Computed values

initially bare Rh(100), after adsorbing 13.9 N per nm², removal of one surface atom as Rh(g), 1.15 nm² cell; r²SCAN+rVV10 (remark: not checked against measurements; a rebuilt layer, which a real surface needn't reach; an upper bound; r2SCAN+rVV10's magnetism here may be an artefact); ΔE_removal at the most favorable site found, with any ligands drawn from the surface 7.06 eV